{"compound": "Al2SiO5", "space_group": "C2", "method": "r2SCAN", "K0 [GPa]": 74, "measured": "Al2SiO5 (sillimanite, Pnma): bulk modulus 171 GPa (isothermal, K' refined as 4(3))"}
{"compound": "VSbF8", "space_group": "P-1", "method": "r2SCAN+rVV10", "E_f [eV per atom]": -2.79}
{"compound": "BaSc2(SeO3)4", "space_group": "P-1", "method": "HSE06", "theoretical band gap [eV]": 5.61}
{"compound": "Fe4Co3Ni", "space_group": "P2/m", "method": "r2SCAN", "K0 [GPa]": 196}
{"compound": "NaCoTaO4", "space_group": "P21/c", "method": "r2SCAN+U", "theoretical Eg (direct) [eV]": 3.35}
{"compound": "Sr5GeAs2", "space_group": "Pnma", "method": "r2SCAN", "theoretical Eg (direct) [eV]": 0.62}
{"compound": "GdMoO3", "space_group": "Pnma", "method": "r2SCAN+U", "density ρ [g/cc]": 7.92, "energy relative to competing phases [meV/atom]": -38}
{"compound": "Ca2TaCrC2N2", "space_group": "P63/mmc", "method": "r2SCAN", "E_f [eV per atom]": -0.74}